Al3Cu2IrY3 (space group P-62m) by r²SCAN -> real part of the relative permittivity at 633 nm 2.7, imaginary permittivity ε″ at 633 nm 13
Ba2ScPd7P3 (space group I-4m2) by r²SCAN -> real part of the relative permittivity at 633 nm 0.84, imaginary permittivity ε″ at 633 nm 14
Sn4RhNiBa2 (space group Amm2) by r²SCAN -> real part of the relative permittivity at 633 nm 3.5, imaginary permittivity ε″ at 633 nm 11
MgCa4Sr4 (space group I4/mmm) by r²SCAN -> real part of the relative permittivity at 633 nm -9.3, imaginary permittivity ε″ at 633 nm 5.1
In3Ni2Ca (space group Cmcm) by r²SCAN -> real part of the relative permittivity at 633 nm -0.31, imaginary permittivity ε″ at 633 nm 17
Mo6NbTi (space group Amm2) by r²SCAN -> real part of the relative permittivity at 633 nm -2.6, imaginary permittivity ε″ at 633 nm 27
Ag3TeS4 (space group I-42m) by r²SCAN+rVV10 -> real part of the relative permittivity at 633 nm 7.9, imaginary permittivity ε″ at 633 nm 7.7
AlZn2Mg8 (space group Immm) by r²SCAN -> real part of the relative permittivity at 633 nm -33, imaginary permittivity ε″ at 633 nm 26
RuW2B2 (space group Pnnm) by r²SCAN -> real part of the relative permittivity at 633 nm 0.24, imaginary permittivity ε″ at 633 nm 32
Bi4PtNi (space group P2/m) by r²SCAN+rVV10 -> real part of the relative permittivity at 633 nm -6.8, imaginary permittivity ε″ at 633 nm 25
NiPdAs (space group P4/nmm) by r²SCAN -> real part of the relative permittivity at 633 nm 2.3, imaginary permittivity ε″ at 633 nm 15
PtPd3Se4 (space group P42/m) by r²SCAN -> real part of the relative permittivity at 633 nm 4.4, imaginary permittivity ε″ at 633 nm 18